Crystal	Space group	Case	Theory	Result	experiment
antiperovskite Ca3SnO	Pm-3m, No. 221	-	PBEsol+D3	bulk elastic modulus 64 GPa	-
GaInO3	R-3, No. 148	(0001) surface plane, 18.8 Å film	DFT-LDA	EA 4.85 eV	-
hexagonal zinc telluride	P6_3mc, No. 186	(11-20) surface plane, 4.2 Å film	DFT-LDA	EA 3.12 eV	ZnTe (zincblende, F-43m): electron affinity = 3.53 eV (300 K)
scheelite-type zirconium orthogermanate	-	(001) surface plane, 7.9 Å film	HSE06@PBE	calculated energy band gap 5.79 eV	-